Calculated properties

With HSE06 hybrid DFT, we obtain for a vanadium atom occupying a Hf lattice site in HfSiO4 in I41/amd, no. 141 (remark: this method missed its lab check on levels) an emission width at 300 K (electron capture at charge 0) of 0.77 eV.
Calculations on the band of the rock of NH2 bonded to Si (the lower in wavenumber of 2 such; one mode per cell) at the reacting site after the step N-MoF5* + NH3 → N-MoF4(NH2)* + HF (earlier: MoF6 binds at N-H and loses F as HF; one surface proton had also moved) on β-Si3N4(0001) with 6.0 NH2 and 6.0 NH per nm² (1.5 nm² cell) with GGA-PBEsol (remark: not checked against measurements; the product may have lower forms) yield an infrared intensity (per cell, field normal to the surface) of 0.7 km/mol.
With harmonic transition-state theory on RPBE//rev-vdW-DF2, we obtain for the surface reaction HCOOH* → COOH* + H* on the (111) face of iridium at an initial methylcyclopentadienyl (MeCp) coverage of 1.9 nm⁻² (1.61 nm² surface supercell) (remark: any barrier to entering the layer is left out) a log10 of the reaction probability per collision from the gas (300 °C, if the layer doesn't block it) of -12.4.
Calculations on the product adduct in the gas-phase ligand-exchange reaction of NbF5 with In(CH3)3 to give Nb(CH3)F4 and In(CH3)2F (spin multiplicity 1) with PW6B95-D3(BJ)//ωB97X-D3(BJ) (remark: not checked against measurements) yield an enthalpy at 298 K relative to the separated reactants of -102.9 kJ/mol.